DFT results

## CdBeSSe [Pmn21], ε_biax = +2.4% in the (001) plane, all other strains zero
DD-r2SCANH results
calculated smallest direct gap: 3.385 eV

## Ca6Ge2O [Fm-3m], on the lattice of Ca6Sn2O
SevenNet-l3i5 (machine-learned potential) results
remark: without LO-TO splitting
highest zone-center phonon frequency: 269 cm-1

## K2GeH6 [Fm-3m]
r2SCAN0 results
calculated smallest direct gap: 3.396 eV

## NbV2MoB4 [Amm2]
DFT (PBEsol) results
phonon-limited resistivity at 300 K: 11.9 μΩ cm

## BeCdSe2 [P-4m2]
DFT (PBEsol) results
volume: 22.0 Å³/atom

## Be3CdZn3Te7 [R3m]
vdW-DF3-opt2 results
remark: doubtful: it includes the strain energy of another functional's geometry
formation energy: -0.34 eV/atom

## RbScSe2 [P-3m1], in the KScSe2 lattice
DFT (PBEsol) results
calculated band gap: 1.28 eV

## YAl2Si2 [C2/m]
r2SCAN meta-GGA results
density of states within about 0.2 eV of the Fermi level: 0.540 states/eV per atom
Drude plasma energy (mean over directions): 6.481 eV
resistivity times mean free path, ρλ (mean over directions): 9.052 10⁻¹⁶ Ω m²

## MgZnSn [P63/mmc]
optB88-vdW results
volume: 21.1 Å³/atom

## Zr4CoPd [P4/mmm]
HSE06 hybrid DFT results
calculated band gap: 0.00 eV

## Y2BiSbSe6 [Pm]
DFT (PBEsol) results
bulk modulus: 54 GPa

## Mg2HfO4 [C2/m], ε_biax = -2.25% in the (100) plane, all other strains zero
DFT (PBEsol) results
remark: without LO-TO splitting
highest zone-center phonon frequency: 757 cm-1